DFT results

Q: What does HSE06 give for monoclinic In$_3$Al$_2$Sb$_3$As$_2$ (No. 8) (at 2 GPa)?
A: The lattice constant a is 14.39 Å, the lattice constant b is 4.336 Å, the lattice constant c is 10.57 Å, the density is 5.282 g/cm³, the mean distance to the nearest neighbour is 2.558 Å and the shortest distance from As to its first shell of neighbours is 2.437 Å.

Task: estimate the r2SCAN result for LuCoGa5 (P4/mmm) (+1.6% uniaxial strain along [110]).
Answer: lattice constant a 4.168 Å, lattice constant c 6.650 Å, density 8.373 g/cm³, mean distance to the nearest neighbour 2.577 Å, shortest distance from Ga to its first shell of neighbours 2.441 Å and longest distance from Ga to its first shell of neighbours 2.979 Å
Experiment gives unstrained LuCoGa5 (HoCoGa5 type, P4/mmm) a = 4.146, c = 6.708 Å.

Q: What does PBEsol give for hexagonal Ni$_8$CuAu$_3$ (No. 187) (at 3 GPa)?
A: The lattice constant a is 4.151 Å, the lattice constant c is 9.848 Å, the density is 12.70 g/cm³, the mean distance to the nearest neighbour is 2.394 Å, the shortest distance from Cu to its first shell of neighbours is 2.342 Å and the longest distance from Cu to its first shell of neighbours is 2.673 Å.

Q: What does r2SCAN give for AgCu5P (P4/mmm)?
A: The lattice constant a is 3.861 Å, the lattice constant c is 6.211 Å, the density is 8.190 g/cm³ and the mean distance to the nearest neighbour is 2.416 Å.